| formula | symmetry | case | theory | remark | result | experimental value |
|---|---|---|---|---|---|---|
| ordered Cd0.5Zn0.5Te | P3m1 | - | mBJ | - | effective mass of electrons 0.16 m_e | - |
| Hf2 Mo1 N4 Ti1 | P4mm | at a pressure of 9 GPa | r2SCAN meta-GGA | - | cell volume per atom 10.5 A^3/atom | - |
| rock-salt NiO | - | - | DFT (PBEsol) | not the ground state | net spin moment 0.57 μB per atom | - |
| Ti8BiO7 | Cmmm | +2.4% biaxial strain in the (001) plane, other dimensions held | DFT (PBE) | - | density of states within about 0.4 eV of the Fermi energy 0.586 states/eV per atom; spin polarization near the Fermi level 13.25 %; largest local magnetic moment (spin contribution) 0.262 Bohr magnetons; mean in-plane stress σ_∥ (positive = tensile) 7.776 GPa | - |
| InGaAs2 | Fdd2 | - | r2SCAN meta-GGA | - | cell volume per atom 25.5 A^3/atom | - |
| Fe1 Li2 S4 V1 | C2/m | - | SevenNet-0 (machine-learned potential) | - | cell volume per atom 15.0 A^3/atom | - |
| YAu2 | P6/mmm | at 3 GPa | rSCAN | - | density of states within about 0.2 eV of the Fermi energy 0.646 states/eV per atom | - |
| Br1 Cl3 Eu6 O4 | Pmn21 | - | PBE+U | - | cell volume per atom 26.2 A^3/atom | - |
| Al2 Ga1 | P-3m1 | ε_[0001] = +3%, uniaxial | DFT (PBEsol) | - | density of states within about 0.2 eV of the Fermi energy 0.380 states/eV per atom; average electron speed at the Fermi level 14.39 10⁵ m/s; E_strain 6.331 meV atom⁻¹; axial stress under uniaxial loading (tensile positive) 3.450 GPa | - |
| Se5 W1 Zr1 | I4mm | at a pressure of 6 GPa | GFN1-xTB (tight binding) | - | density of states within about 0.2 eV of the Fermi energy 0.547 states/eV per atom | - |
| SiTe2 | Ibam | - | PBE+D3 | - | theoretical bandgap 0.00 eV | - |
| SrNbO3 | Pm-3m | - | DFT (PBE) | - | electronic DOS g(E_F) 0.236 states/eV per atom | - |
| CsSn2AsBr2 | P-6m2 | - | DFT (PBEsol) | - | frequency of the lowest Γ-point optical mode (negative values denote imaginary frequencies) 39.57 cm^-1 | - |
| W3ReS6Se2 | P3m1 | - | DFT (PBE) | doubtful: it includes the strain energy of another functional's geometry | enthalpy of formation -0.62 eV atom⁻¹ | - |
| C1 W1 | Cmcm | - | DFT (PBEsol) | - | density 14.83 g/cm^3; mean nearest-neighbour distance 2.125 Å; lattice constant a 3.026 Å; b-axis lattice constant 9.770 Å; cell length c 2.967 Å; mean C-site bond distance (CN = 2) 2.125 Å | C1 W1 (α, hexagonal, P-6m2): density = 15.7 g/cm³ (293 K) |
| Hg1 Pb2 Te3 | Imm2 | - | PET-OMat-S (machine-learned potential) | - | compression modulus 18 GPa | - |